Simulation summary

We ran DFT-r2SCAN on BaLaC4 [I4_1/amd] and found that its width of the clear window above the lowest plasmon is 0.43 eV, its width of the hyperbolic range of photon energy is 0.10 eV, its chroma C* is 8, its lightness L* is 33, its redness a* is 1 and its yellowness b* is 8.
We ran DFT-r2SCAN on ScOs2Ga [Fm-3m] and found that its width of the clear window above the lowest plasmon is 0.00 eV, its width of the hyperbolic range of photon energy is 0.00 eV, its chroma C* is 28, its lightness L* is 62, its redness a* is 18 and its yellowness b* is -21.
We ran DFT-r2SCAN on Cu13Al2SnS16 [Pmm2] and found that its width of the clear window above the lowest plasmon is 0.18 eV, its width of the hyperbolic range of photon energy is 0.00 eV, its chroma C* is 11, its lightness L* is 34, its redness a* is 7 and its yellowness b* is -8.
When LiTaO2 [R-3m] is calculated with r2SCAN+rVV10, the width of the clear window above the lowest plasmon is 0.34 eV, the width of the hyperbolic range of photon energy is 2.64 eV, the chroma C* is 1, the lightness L* is 84, the redness a* is 0.00 and the yellowness b* is 1.
We ran DFT-r2SCAN on Ba4PbBi2SnO12 [R-3] and found that its width of the clear window above the lowest plasmon is 0.30 eV, its width of the hyperbolic range of photon energy is 0.00 eV, its chroma C* is 3, its lightness L* is 42, its redness a* is 0.00 and its yellowness b* is 3.
When Ba3C6F5 [P3m1] is calculated with DFT-r2SCAN, the width of the clear window above the lowest plasmon is 1.46 eV, the width of the hyperbolic range of photon energy is 1.45 eV, the chroma C* is 71, the lightness L* is 54, the redness a* is 44 and the yellowness b* is 56.
We ran r2SCAN+rVV10 on Sr3NdGe4O12 [P4/mmm] and found that its width of the clear window above the lowest plasmon is 4.02 eV, its chroma C* is 20, its lightness L* is 18, its yellowness b* is -20, its least plasma energy over polarisations is 3.27 eV and its ratio of the second-greatest to the greatest of the three principal plasma energies is 1.
When Sr2LaO3 [Immm] is calculated with r2SCAN+rVV10, the width of the clear window above the lowest plasmon is 2.89 eV, the width of the hyperbolic range of photon energy is 0.00 eV, the chroma C* is 53, the lightness L* is 42, the redness a* is 44 and the yellowness b* is 30.
When Mg4Ti2Ta3N9 [C2/m] is calculated with DFT-r2SCAN, the width of the clear window above the lowest plasmon is 0.00 eV, the width of the hyperbolic range of photon energy is 0.13 eV, the chroma C* is 31, the lightness L* is 47, the redness a* is 28 and the yellowness b* is -13.
When Ca2Sc4O7 [P-1] is calculated with DFT-r2SCAN, the width of the clear window above the lowest plasmon is 3.03 eV, the width of the hyperbolic range of photon energy is 0.00 eV, the chroma C* is 52, the lightness L* is 42, the redness a* is 33 and the yellowness b* is 40.
When Mg2Cu2SnGe [P-4m2] is calculated with r2SCAN+rVV10, the width of the clear window above the lowest plasmon is 0.00 eV, the width of the hyperbolic range of photon energy is 0.00 eV, the chroma C* is 56, the lightness L* is 57, the redness a* is 53 and the yellowness b* is -17.
We ran DFT-r2SCAN on half-Heusler MgAuSn and found that its width of the clear window above the lowest plasmon is 0.00 eV, its width of the hyperbolic range of photon energy is 0.00 eV, its chroma C* is 42, its lightness L* is 59, its redness a* is 39 and its yellowness b* is -15.